DFT results

InGaZnO4 (amorphous), Ga atom (neighbours O at 1.86, 1.90, 1.92, 1.97 and 2.19 Å; nearest metal Ga at 2.75 Å; 4.51 Å from the defect) at an O vacancy holding one H (charge 0; as H on metal; the missing O was bonded to 2 Ga and 1 Zn; nearest metals Ga at 1.7 Å, Ga at 1.8 Å, Zn at 2.0 Å, Zn at 3.8 Å and In at 3.8 Å) by HSE06 on r²SCAN geometries (remark: a learned potential made the glass; it may ionize in a larger cell; this form is never the stable one in HSE06) => s-like net spin within the atom's PAW radius 0.002 electrons, α minus β p-electron population in the atom's PAW sphere 0.001 electrons, d-orbital spin population in the atom's PAW sphere 0.001 electrons
amorphous Ga-Zn-O with Ga:Zn = 1:1, Zn atom (neighbours O at 1.90, 1.99, 2.01 and 2.07 Å; nearest metal Zn at 2.81 Å; 4.48 Å from the defect) at an O vacancy holding one H (charge 0; as H on metal; the missing O was bonded to 2 Ga and 1 Zn; nearest metals Ga at 1.8 Å, Ga at 1.8 Å, Ga at 3.5 Å, Zn at 3.6 Å and Zn at 3.6 Å) by HSE06 on r²SCAN geometries (remark: a learned potential made the glass; this form is never the stable one in HSE06) => s-like net spin within the atom's PAW radius 0.003 electrons, α minus β p-electron population in the atom's PAW sphere 0.002 electrons, d-orbital spin population in the atom's PAW sphere 0.001 electrons
amorphous InGaZnO_x (In/Ga/Zn molar ratio 1/3/2), Zn atom (neighbours O at 1.97, 2.00 and 2.01 Å; nearest metal Ga at 2.65 Å; 1.93 Å from the defect) at an O vacancy with one H 4.2 Å away (charge 0; as H on metal; the missing O was bonded to 2 In and 1 Ga; the metals nearest to the vacant site are Ga at 1.9 Å, Zn at 1.9 Å, Zn at 2.3 Å, In at 3.1 Å and Ga at 3.8 Å) by HSE06 on r²SCAN geometries (remark: a learned potential made the glass; this form is never the stable one in HSE06) => s-like net spin within the atom's PAW radius 0.051 electrons, α minus β p-electron population in the atom's PAW sphere 0.042 electrons, d-orbital spin population in the atom's PAW sphere 0.005 electrons
amorphous Ga-Zn-O with Ga:Zn = 2:1, Ga atom (neighbours O at 1.85, 1.87, 1.91 and 2.20 Å; nearest metal Ga at 2.82 Å; 4.17 Å from the defect) at an O vacancy holding one H (charge 0; as H on metal; the missing O was bonded to 2 Ga and 1 Zn; nearest metals Ga at 1.6 Å, Zn at 1.8 Å, Ga at 3.0 Å, Zn at 3.3 Å and Ga at 3.4 Å) by r2SCAN (remark: a learned potential made the glass; this form is never the stable one in HSE06) => s-like net spin within the atom's PAW radius 0.043 electrons, α minus β p-electron population in the atom's PAW sphere 0.049 electrons, d-orbital spin population in the atom's PAW sphere 0.013 electrons
amorphous InGaZnO_x (In/Ga/Zn molar ratio 2/1/1), In atom (neighbours O at 2.09, 2.10, 2.10, 2.14 and 2.17 Å; nearest metal Zn at 3.02 Å; 4.47 Å from the defect) at an O vacancy holding one H (charge 0; as H on metal; the missing O was bonded to 1 In, 1 Ga and 1 Zn; nearest metals Ga at 1.7 Å, Zn at 1.9 Å, In at 2.5 Å, In at 3.7 Å and In at 3.9 Å) by HSE06 on r²SCAN geometries (remark: a learned potential made the glass; it may ionize in a larger cell; this form is never the stable one in HSE06) => s-like net spin within the atom's PAW radius 0.002 electrons, α minus β p-electron population in the atom's PAW sphere 0.001 electrons, d-orbital spin population in the atom's PAW sphere 0.001 electrons
amorphous InGaZnO_x (In/Ga/Zn molar ratio 5/1/6), Ga atom (neighbours O at 1.85, 1.87 and 1.90 Å; nearest metal Zn at 2.78 Å; 1.83 Å from the defect) with the most spin in its sphere at an O vacancy holding one H (charge 0; as H on metal; the missing O was bonded to 1 In, 1 Ga and 1 Zn; nearest metals Zn at 1.7 Å, Ga at 1.8 Å, In at 2.3 Å, Zn at 3.4 Å and Zn at 3.5 Å) by r2SCAN (remark: a learned potential made the glass; it may ionize in a larger cell; this form is never the stable one in HSE06) => s-like net spin within the atom's PAW radius 0.090 electrons, α minus β p-electron population in the atom's PAW sphere 0.103 electrons, d-orbital spin population in the atom's PAW sphere 0.008 electrons
amorphous In-Ga oxide (In:Ga = 1:2), O atom (neighbours Ga at 1.85 Å (which has 4 O), Ga at 1.98 Å (4 O), In at 2.13 Å (6 O); 3.9 Å from the defect) at an O vacancy holding one H (charge 0; as H on metal; the missing O was bonded to 4 Ga; nearest metals Ga at 1.7 Å, Ga at 2.0 Å, Ga at 2.1 Å, Ga at 2.1 Å and Ga at 3.3 Å) by r2SCAN (remark: a learned potential made the glass; this form is never the stable one in HSE06) => s-like net spin within the atom's PAW radius 0.008 electrons, α minus β p-electron population in the atom's PAW sphere 0.059 electrons
amorphous In-Ga-Zn oxide (In:Ga:Zn = 3:2:1), Ga atom (neighbours O at 1.80, 1.89 and 1.90 Å; nearest metal Zn at 2.66 Å; 1.83 Å from the defect) with the most spin in its sphere at an O vacancy with one H 3.4 Å away (charge 0; as H on metal; the missing O was bonded to 1 Ga and 3 Zn; the metals nearest to the vacant site are Zn at 1.7 Å, Ga at 1.8 Å, Zn at 2.0 Å, In at 3.2 Å and Ga at 3.5 Å) by HSE06 on r²SCAN geometries (remark: a learned potential made the glass; this form is never the stable one in HSE06) => s-like net spin within the atom's PAW radius 0.091 electrons, α minus β p-electron population in the atom's PAW sphere 0.119 electrons, d-orbital spin population in the atom's PAW sphere 0.012 electrons
amorphous In-Zn oxide (In:Zn = 1:5), In atom (neighbours O at 2.15, 2.16, 2.21, 2.22, 2.26 and 2.31 Å; nearest metal Zn at 2.98 Å; 5.68 Å from the defect) at an O vacancy holding one H (charge 0; as H on metal; the missing O was bonded to 1 In and 3 Zn; nearest metals Zn at 1.9 Å, Zn at 2.2 Å, Zn at 2.2 Å, In at 2.7 Å and Zn at 3.1 Å) by LAK on r²SCAN geometries (remark: a learned potential made the glass; it may ionize in a larger cell; this form is never the stable one in HSE06) => s-like net spin within the atom's PAW radius 0.002 electrons, α minus β p-electron population in the atom's PAW sphere 0.000 electrons, d-orbital spin population in the atom's PAW sphere 0.000 electrons
amorphous In-Ga-O with In:Ga = 1:5, H atom (neighbours Ga at 1.58 Å (which has 3 O), In at 2.16 Å (4 O); nearest O at 2.46 and 2.58 Å) at an O vacancy with one H 3.0 Å away (charge 0; as H on metal; the missing O was bonded to 3 Ga; the metals nearest to the vacant site are Ga at 1.6 Å, Ga at 1.8 Å, Ga at 2.2 Å, Ga at 3.5 Å and Ga at 3.5 Å) by LAK on r²SCAN geometries (remark: a learned potential made the glass; this form is never the stable one in HSE06) => s-like net spin within the atom's PAW radius 0.001 electrons
amorphous In-Ga-Zn oxide (In:Ga:Zn = 1:1:2), Ga atom (neighbours O at 1.84, 1.84, 1.88 and 2.11 Å; H at 1.90 Å; nearest metal Zn at 2.94 Å; 1.9 Å from the defect) at an O vacancy holding one H (charge 0; as H on metal; the missing O was bonded to 1 In, 1 Ga and 2 Zn; nearest metals In at 1.6 Å, Zn at 2.3 Å, Zn at 2.4 Å, Ga at 2.4 Å and Ga at 3.5 Å) by r2SCAN (remark: a learned potential made the glass; this form is never the stable one in HSE06) => s-like net spin within the atom's PAW radius 0.005 electrons, α minus β p-electron population in the atom's PAW sphere 0.014 electrons, d-orbital spin population in the atom's PAW sphere 0.009 electrons
amorphous InGaZnO_x (In/Ga/Zn molar ratio 1/3/6), In atom (neighbours O at 2.08, 2.21, 2.23, 2.24, 2.25 and 2.25 Å; nearest metal Zn at 3.08 Å; 5.99 Å from the defect) at an O vacancy holding one H (charge 0; as H on metal; the missing O was bonded to 1 In, 1 Ga and 2 Zn; nearest metals Ga at 1.9 Å, Zn at 2.0 Å, Zn at 2.3 Å, In at 2.8 Å and Ga at 3.6 Å) by r2SCAN (remark: a learned potential made the glass; it may ionize in a larger cell; this form is never the stable one in HSE06) => s-like net spin within the atom's PAW radius 0.002 electrons, α minus β p-electron population in the atom's PAW sphere 0.000 electrons, d-orbital spin population in the atom's PAW sphere 0.000 electrons
amorphous InGaZnO_x (In/Ga/Zn molar ratio 2/1/2), Ga atom (neighbours O at 1.83, 1.87 and 1.88 Å; H at 1.61 Å; nearest metal In at 3.01 Å; 1.61 Å from the defect) at an O vacancy holding one H (charge 0; as H on metal; the missing O was bonded to 2 Ga and 1 Zn; nearest metals Ga at 1.7 Å, Zn at 1.9 Å, Ga at 2.3 Å, Zn at 3.0 Å and In at 3.4 Å) by HSE06 on r²SCAN geometries (remark: a learned potential made the glass; it may ionize in a larger cell; this form is never the stable one in HSE06) => s-like net spin within the atom's PAW radius -0.001 electrons, α minus β p-electron population in the atom's PAW sphere 0.006 electrons, d-orbital spin population in the atom's PAW sphere 0.007 electrons
amorphous In-Zn-O with In:Zn = 5:1, In atom (neighbours O at 2.08, 2.09, 2.14, 2.20 and 2.23 Å; nearest metal Zn at 2.92 Å; 2.09 Å from the defect) at an O vacancy with one H 2.6 Å away (charge 0; as H on metal; the missing O was bonded to 3 In; the metals nearest to the vacant site are In at 2.0 Å, In at 2.1 Å, In at 2.3 Å, Zn at 3.3 Å and Zn at 3.3 Å) by LAK on r²SCAN geometries (remark: a learned potential made the glass; it may ionize in a larger cell; this form is never the stable one in HSE06) => s-like net spin within the atom's PAW radius 0.004 electrons, α minus β p-electron population in the atom's PAW sphere 0.003 electrons, d-orbital spin population in the atom's PAW sphere 0.005 electrons
amorphous InGaZnO_x (In/Ga/Zn molar ratio 1/2/1), O atom (neighbours Ga at 1.92 Å (which has 4 O), In at 2.14 Å (4 O), In at 2.17 Å (6 O); 1.97 Å from the defect) at an O vacancy with one H 3.7 Å away (charge 0; as H on metal; the missing O was bonded to 1 In and 2 Ga; the metals nearest to the vacant site are In at 1.7 Å, Ga at 1.8 Å, In at 2.7 Å, Ga at 2.8 Å and Ga at 3.2 Å) by r2SCAN (remark: a learned potential made the glass; it may ionize in a larger cell; this form is never the stable one in HSE06) => s-like net spin within the atom's PAW radius 0.007 electrons, α minus β p-electron population in the atom's PAW sphere 0.080 electrons
amorphous InGaZnO_x (In/Ga/Zn molar ratio 1/1/4), Zn atom (neighbours O at 1.88, 1.92 and 2.03 Å; nearest metal Zn at 2.64 Å; 1.77 Å from the defect) at an O vacancy with one H 2.3 Å away (charge 0; as H on metal; the missing O was bonded to 1 In and 3 Zn; the metals nearest to the vacant site are Zn at 1.7 Å, Zn at 1.8 Å, Zn at 1.8 Å, In at 2.3 Å and Ga at 3.6 Å) by r2SCAN (remark: a learned potential made the glass; it may ionize in a larger cell; this form is never the stable one in HSE06) => s-like net spin within the atom's PAW radius 0.028 electrons, α minus β p-electron population in the atom's PAW sphere 0.045 electrons, d-orbital spin population in the atom's PAW sphere 0.016 electrons
amorphous InGaZnO_x (In/Ga/Zn molar ratio 1/4/1), H atom (neighbours Ga at 1.70 Å (which has 5 O), Ga at 1.77 Å (5 O); nearest O at 2.20 and 2.30 Å) at an O vacancy with one H 3.7 Å away (charge 0; as H on metal; the missing O was bonded to 3 Ga; the metals nearest to the vacant site are Ga at 1.5 Å, Zn at 2.1 Å, Ga at 2.6 Å, Ga at 3.1 Å and In at 4.0 Å) by r2SCAN (remark: a learned potential made the glass; this form is never the stable one in HSE06) => s-like net spin within the atom's PAW radius 0.003 electrons
amorphous In-Ga oxide (In:Ga = 1:1), In atom (neighbours O at 2.07, 2.13, 2.21, 2.23, 2.27 and 2.30 Å; nearest metal Ga at 3.02 Å; 4.58 Å from the defect) at an O vacancy with one H 3.1 Å away (charge 0; as H on metal; the missing O was bonded to 1 In and 2 Ga; the metals nearest to the vacant site are Ga at 1.9 Å, Ga at 2.2 Å, In at 2.2 Å, Ga at 2.6 Å and Ga at 3.5 Å) by HSE06 on r²SCAN geometries (remark: a learned potential made the glass; it may ionize in a larger cell; this form is never the stable one in HSE06) => s-like net spin within the atom's PAW radius 0.004 electrons, α minus β p-electron population in the atom's PAW sphere 0.002 electrons, d-orbital spin population in the atom's PAW sphere 0.000 electrons
Ga2O3 (amorphous), Ga atom (neighbours O at 1.79, 1.86, 1.90 and 1.91 Å; nearest metal Ga at 3.10 Å; 6.5 Å from the defect) at an O vacancy holding one H (charge 0; as H on metal; the missing O was bonded to 3 Ga; nearest metals Ga at 1.5 Å, Ga at 2.0 Å, Ga at 3.0 Å, Ga at 3.2 Å and Ga at 3.3 Å) by LAK on r²SCAN geometries (remark: a learned potential made the glass; this form is never the stable one in HSE06) => s-like net spin within the atom's PAW radius 0.009 electrons, α minus β p-electron population in the atom's PAW sphere 0.009 electrons, d-orbital spin population in the atom's PAW sphere 0.001 electrons
amorphous In-Ga-Zn oxide (In:Ga:Zn = 10:1:1), In atom (neighbours O at 2.08, 2.15, 2.22, 2.24 and 2.62 Å; nearest metal In at 3.13 Å; 3.65 Å from the defect) with the most spin in its sphere at an O vacancy (charge +1; the missing O was bonded to 3 In; nearest metals In at 2.2 Å, In at 2.3 Å, In at 2.8 Å, Zn at 3.6 Å and In at 3.7 Å) by HSE06 on r²SCAN geometries (remark: a learned potential made the glass; it may ionize in a larger cell; this form is never the stable one in HSE06) => s-like net spin within the atom's PAW radius 0.110 electrons, α minus β p-electron population in the atom's PAW sphere 0.052 electrons, d-orbital spin population in the atom's PAW sphere 0.005 electrons
amorphous Ga-Zn-O with Ga:Zn = 1:5, Zn atom (neighbours O at 1.92, 1.96 and 2.02 Å; nearest metal Zn at 2.76 Å; 4.76 Å from the defect) with the most spin in its sphere at an O vacancy holding one H (charge 0; as H on metal; the missing O was bonded to 4 Zn; nearest metals Zn at 1.8 Å, Zn at 1.9 Å, Zn at 2.1 Å, Zn at 2.4 Å and Zn at 3.6 Å) by r2SCAN (remark: a learned potential made the glass; this form is never the stable one in HSE06) => s-like net spin within the atom's PAW radius 0.089 electrons, α minus β p-electron population in the atom's PAW sphere 0.068 electrons, d-orbital spin population in the atom's PAW sphere -0.003 electrons
amorphous InGaZnO_x (In/Ga/Zn molar ratio 2/3/1), O atom (neighbours Zn at 1.85 Å (which has 3 O), In at 2.06 Å (4 O), In at 2.10 Å (6 O); 3.24 Å from the defect) at an O vacancy with one H 6.0 Å away (charge 0; as H on metal; the missing O was bonded to 1 In and 2 Ga; the metals nearest to the vacant site are In at 2.0 Å, Zn at 2.2 Å, Ga at 2.5 Å, Ga at 3.0 Å and In at 3.1 Å) by LAK on r²SCAN geometries (remark: a learned potential made the glass; this form is never the stable one in HSE06) => s-like net spin within the atom's PAW radius 0.007 electrons, α minus β p-electron population in the atom's PAW sphere 0.053 electrons
amorphous Ga-Zn oxide (Ga:Zn = 5:1), H atom (neighbours Ga at 1.54 Å (which has 3 O), Zn at 2.23 Å (4 O); nearest O at 2.63 and 2.66 Å) at an O vacancy holding one H (charge 0; as H on metal; the missing O was bonded to 2 Ga and 1 Zn; nearest metals Ga at 1.6 Å, Zn at 2.1 Å, Ga at 2.8 Å, Ga at 3.1 Å and Ga at 3.2 Å) by LAK on r²SCAN geometries (remark: a learned potential made the glass; this form is never the stable one in HSE06) => s-like net spin within the atom's PAW radius 0.001 electrons
amorphous InGaZnO_x (In/Ga/Zn molar ratio 2/1/3), In atom (neighbours O at 2.10, 2.12, 2.19, 2.22, 2.22 and 2.29 Å; nearest metal Zn at 2.97 Å; 5.39 Å from the defect) at an O vacancy holding one H (charge 0; as H on metal; the missing O was bonded to 1 In and 2 Zn; nearest metals Zn at 1.9 Å, In at 2.2 Å, Zn at 2.2 Å, In at 2.8 Å and Zn at 3.1 Å) by r2SCAN (remark: a learned potential made the glass; it may ionize in a larger cell; this form is never the stable one in HSE06) => s-like net spin within the atom's PAW radius 0.003 electrons, α minus β p-electron population in the atom's PAW sphere 0.002 electrons, d-orbital spin population in the atom's PAW sphere 0.001 electrons
amorphous In-Zn-O with In:Zn = 1:1, O atom (neighbours Zn at 1.87 Å (which has 2 O), Zn at 1.92 Å (4 O), In at 2.11 Å (6 O); 3.26 Å from the defect) at an O vacancy holding one H (charge 0; as H on metal; the missing O was bonded to 1 In and 2 Zn; nearest metals Zn at 1.8 Å, Zn at 1.9 Å, In at 2.7 Å, Zn at 3.2 Å and Zn at 3.7 Å) by r2SCAN (remark: a learned potential made the glass; this form is never the stable one in HSE06) => s-like net spin within the atom's PAW radius 0.002 electrons, α minus β p-electron population in the atom's PAW sphere 0.042 electrons
amorphous InGaZnO_x (In/Ga/Zn molar ratio 4/2/3), O atom (neighbours Ga at 1.84 Å (which has 4 O), Zn at 1.97 Å (4 O), In at 2.19 Å (5 O); 3.22 Å from the defect) at an O vacancy holding one H (charge 0; as H on metal; the missing O was bonded to 2 In and 2 Zn; nearest metals In at 1.9 Å, Zn at 2.2 Å, In at 2.3 Å, Zn at 2.3 Å and In at 3.3 Å) by LAK on r²SCAN geometries (remark: a learned potential made the glass; this form is never the stable one in HSE06) => s-like net spin within the atom's PAW radius 0.009 electrons, α minus β p-electron population in the atom's PAW sphere 0.073 electrons
amorphous In-Ga-O with In:Ga = 3:1, In atom (neighbours O at 2.09, 2.16, 2.20, 2.27, 2.27 and 2.27 Å; nearest metal Ga at 3.25 Å; 5.6 Å from the defect) at an O vacancy holding one H (charge 0; as H on metal; the missing O was bonded to 2 In and 1 Ga; nearest metals In at 2.0 Å, Ga at 2.2 Å, Ga at 2.9 Å, In at 3.3 Å and In at 3.6 Å) by LAK on r²SCAN geometries (remark: a learned potential made the glass; it may ionize in a larger cell; this form is never the stable one in HSE06) => s-like net spin within the atom's PAW radius 0.005 electrons, α minus β p-electron population in the atom's PAW sphere 0.001 electrons, d-orbital spin population in the atom's PAW sphere 0.000 electrons
amorphous Ga-Zn-O with Ga:Zn = 1:2, Zn atom (neighbours O at 1.97, 2.07 and 2.08 Å; nearest metal Ga at 2.85 Å; 3.69 Å from the defect) with the most spin in its sphere at an O vacancy holding one H (charge 0; as H on metal; the missing O was bonded to 1 Ga and 3 Zn; nearest metals Ga at 1.7 Å, Zn at 2.0 Å, Zn at 2.8 Å, Zn at 3.1 Å and Ga at 3.5 Å) by LAK on r²SCAN geometries (remark: a learned potential made the glass; the structure isn't a minimum in HSE06; it may ionize in a larger cell; this form is never the stable one in HSE06) => s-like net spin within the atom's PAW radius 0.158 electrons, α minus β p-electron population in the atom's PAW sphere 0.064 electrons, d-orbital spin population in the atom's PAW sphere -0.016 electrons
amorphous InGaZnO_x (In/Ga/Zn molar ratio 5/1/3), In atom (neighbours O at 2.15, 2.16, 2.16, 2.19 and 2.21 Å; nearest metal In at 3.25 Å; 4.23 Å from the defect) at an O vacancy holding one H (charge 0; as H on metal; the missing O was bonded to 2 In and 2 Zn; nearest metals Zn at 2.0 Å, In at 2.1 Å, In at 2.1 Å, Zn at 3.2 Å and Zn at 3.5 Å) by HSE06 on r²SCAN geometries (remark: a learned potential made the glass; it may ionize in a larger cell; this form is never the stable one in HSE06) => s-like net spin within the atom's PAW radius 0.002 electrons, α minus β p-electron population in the atom's PAW sphere 0.000 electrons, d-orbital spin population in the atom's PAW sphere 0.000 electrons